Formula & Symmetry & System & Theory & Remark & Result \\
\hline
GaPtTi & P63/mmc & (11-20) facet, 8.7 Å thick film & PBEsol & - & density of states within about 0.2 eV of the Fermi energy 0.829 states/eV per atom \\
CoPt3Ni2 & C2/m & - & rev-vdW-DF2 & - & density of states within about 0.2 eV of the Fermi energy 1.342 states/eV per atom; spin polarization P close to the Fermi level -61.01 %; largest single-site spin moment (m_max) 1.839 Bohr magnetons \\
Mn2Zn5 & C2/c & (001) facet, 10.2 Å thick film & r²SCAN+rVV10 & not the ground state & density of states within about 0.2 eV of the Fermi energy 0.447 states/eV per atom; spin polarization P close to the Fermi level -33.93 %; largest single-site spin moment (m_max) 4.306 Bohr magnetons \\
CeCu2Si2 & I4/mmm & - & r2SCAN & doubtful & density of states within about 0.2 eV of the Fermi energy 1.046 states/eV per atom \\
CoAg2Cu & R3m & (11-20) surface, 8.1 Å film & HSE06 & - & density of states within about 0.2 eV of the Fermi energy 0.291 states/eV per atom; spin polarization P close to the Fermi level -14.49 %; largest single-site spin moment (m_max) 2.074 Bohr magnetons \\
Ag4AuPd & C2/m & (100) facet, 17.0 Å thick film & r2SCAN & - & density of states within about 0.2 eV of the Fermi energy 0.261 states/eV per atom \\
Al2MgZn2 & I4/mmm & (100) facet, 11.6 Å thick film & LDA & doubtful & density of states within about 0.2 eV of the Fermi energy 0.411 states/eV per atom \\
CoVS3 & P21/m & (100) surface, 11.6 Å film & r²SCAN+rVV10 & doubtful: the average over energy may be far from the value at the Fermi level itself, and can even change the other way & density of states within about 0.2 eV of the Fermi energy 0.605 states/eV per atom \\
AuCaIn & Pnma & (100) facet, 3.6 Å thick film & HSE06 & doubtful & density of states within about 0.2 eV of the Fermi energy 0.426 states/eV per atom \\
YTi2Co2 & I4/mmm & (100) surface, 4.1 Å film & r2SCAN & - & density of states within about 0.2 eV of the Fermi energy 0.831 states/eV per atom \\
GdGe2Pt2 & P4/nmm & (100) facet, 4.3 Å thick film & PBEsol & doubtful & density of states within about 0.2 eV of the Fermi energy 0.502 states/eV per atom \\
IO5Sr2 & C2 & - & vdW-DF-cx & - & density of states within about 0.2 eV of the Fermi energy 0.439 states/eV per atom \\
Mo2C & R-3m & (11-20) surface, 10.4 Å film & LDA & - & density of states within about 0.2 eV of the Fermi energy 0.891 states/eV per atom \\
NbRh & P21/m & - & LDA & - & density of states within about 0.2 eV of the Fermi energy 0.757 states/eV per atom; average band velocity magnitude at EF 4.507 10⁵ m/s \\
ZrTiAs2 & P63mc & (11-20) surface, 5.5 Å film & HSE06 & - & density of states within about 0.2 eV of the Fermi energy 0.379 states/eV per atom \\
MnSn2Y6 & - & thin (10-10)-oriented layer, film thickness ~14 Å, plane indexed on the ordered lattice, Ge replacing the outermost Sn atoms & HSE06 & - & density of states within about 0.2 eV of the Fermi energy 0.415 states/eV per atom; spin polarization P close to the Fermi level -60.02 %; largest single-site spin moment (m_max) 4.114 Bohr magnetons \\
Al5LaY4 & P4/mmm & - & HSE06 & - & density of states within about 0.2 eV of the Fermi energy 0.290 states/eV per atom \\
Rh5Ti6V & Cmmm & (010) facet, 19.3 Å thick film & GAM & - & density of states within about 0.2 eV of the Fermi energy 0.880 states/eV per atom \\
Fe4Pt5 & I4/mmm & (110) facet, 17.0 Å thick film & r2SCAN & - & density of states within about 0.2 eV of the Fermi energy 0.762 states/eV per atom; spin polarization P close to the Fermi level -51.79 %; largest single-site spin moment (m_max) 3.452 Bohr magnetons \\
Si2V2W & - & thin (100)-oriented layer, film thickness ~10 Å, plane indexed on the ordered lattice, Mo replacing the outermost V atoms & rev-vdW-DF2 & - & density of states within about 0.2 eV of the Fermi energy 0.661 states/eV per atom \\
hexagonal PdTe & - & (10-10) facet, 7.2 Å thick film & PBEsol & - & density of states within about 0.2 eV of the Fermi energy 0.543 states/eV per atom \\
TmCo2B2C & I4/mmm & - & HSE06 & - & density of states within about 0.2 eV of the Fermi energy 0.231 states/eV per atom; spin polarization P close to the Fermi level -38.96 %; largest single-site spin moment (m_max) 1.914 Bohr magnetons \\
Fe2NiPt & I-4m2 & - & HSEsol & - & density of states within about 0.2 eV of the Fermi energy 0.424 states/eV per atom; spin polarization P close to the Fermi level -56.35 %; largest single-site spin moment (m_max) 3.410 Bohr magnetons \\
Mn & Pm-3n & - & r2SCAN & - & density of states within about 0.2 eV of the Fermi energy 1.638 states/eV per atom \\
Sc2Pd2Ag & P4/mbm & (100) surface, 11.0 Å film & PBEsol & doubtful & density of states within about 0.2 eV of the Fermi energy 0.711 states/eV per atom \\
Co2La6Rh & P-31m & - & HSE06 & - & density of states within about 0.2 eV of the Fermi energy 0.727 states/eV per atom \\
PdFeTe2 & P-3m1 & (11-20) surface, 8.0 Å film & r2SCAN & - & density of states within about 0.2 eV of the Fermi energy 0.728 states/eV per atom; spin polarization P close to the Fermi level 29.34 %; largest single-site spin moment (m_max) 3.287 Bohr magnetons \\
Fe3Pt & I4/mmm & (100) facet, 9.1 Å thick film & HISS & doubtful: the run may have ended in a false, metastable or unconverged electronic or spin state & density of states within about 0.2 eV of the Fermi energy 0.216 states/eV per atom; spin polarization P close to the Fermi level -19.35 %; largest single-site spin moment (m_max) 3.466 Bohr magnetons \\
Au & R-3m & (0001) surface, 14.3 Å film & PBEsol & - & density of states within about 0.2 eV of the Fermi energy 0.312 states/eV per atom \\
Co5Ir2 & R-3m & - & r2SCAN & - & density of states within about 0.2 eV of the Fermi energy 0.950 states/eV per atom; spin polarization P close to the Fermi level -61.18 %; largest single-site spin moment (m_max) 1.977 Bohr magnetons \\
Al4NiSc2Si2 & I4/mmm & (001) facet, 9.3 Å thick film & LDA & - & density of states within about 0.2 eV of the Fermi energy 0.674 states/eV per atom \\
NbFe4Pt5 & P4/mmm & (110) surface, 7.7 Å film & HSE06 & - & density of states within about 0.2 eV of the Fermi energy 0.324 states/eV per atom; spin polarization P close to the Fermi level -22.93 %; largest single-site spin moment (m_max) 3.575 Bohr magnetons \\